Computed values

With r2SCAN+rVV10, we obtain for ScGa2AlN4 (Pmm2) a median optical transition energy of 7.097 eV. With PET-OMat-S (machine-learned potential), we obtain for Hg6S4SeTe (P3m1) a c44 of 12.29 GPa, a Poisson's ratio ν_H in the Hill approximation of 0.350, a polycrystalline longitudinal elastic wave velocity v_l of 2.919 km/s, a speed of sound (shear waves, polycrystal) of 1.404 km/s and a Debye temperature (elastic) of 152.6 K.